| crystal | symmetry | functional | result |
|---|---|---|---|
| huntite-type GAB | - | r2SCAN | electrons per atom (filled shells, B 2p) 1.0; band centre from the valence band top (filled shells, B 2p) -4.74 eV; electrons per atom (filled shells, O 2p) 5.0; band centre from the valence band top (filled shells, O 2p) -2.99 eV |
| RhCoFe6 | Cmmm | r2SCAN | electrons per atom (filled shells, Fe 3d) 6.7; band centre from the Fermi level (filled shells, Fe 3d) -2.67 eV; electrons per atom (filled shells, Co 3d) 7.8; band centre from the Fermi level (filled shells, Co 3d) -2.60 eV; electrons per atom (filled shells, Rh 4d) 8.4; band centre from the Fermi level (filled shells, Rh 4d) -3.27 eV |